Simulation summary

1. Ge5SiN8 in Pm, neutral N vacancy (site 2 of 8), 28-atom cell, from the pure elements: DFT (r2SCAN) (remark: doubtful: it includes the strain energy of another functional's geometry) energy of formation 4.0 eV
2. alpha-cristobalite silicon dioxide in P41212, no. 92, neutral interstitial He (He_i), 24-atom host supercell, Si-rich regime: DFT (LDA) (remark: doubtful: it includes the strain energy of another functional's geometry) energy of formation 0.1 eV
3. trigonal SnPb2Si3Ge6 in P31m, no. 157, neutral vacant Pb site (Va_Pb), 36-atom supercell, referenced to the pure elements: r2SCAN+rVV10 (remark: doubtful: it includes the strain energy of another functional's geometry) energy of formation 1.2 eV
4. tetragonal copper aluminum gallium sulfide (Cu2AlGaS4) in I-4, no. 82, neutral antisite Cu on the Al sublattice (Cu_Al), 32-atom supercell, referenced to the pure elements: MACE-MPA-0 (machine-learned potential) energy of formation 2.2 eV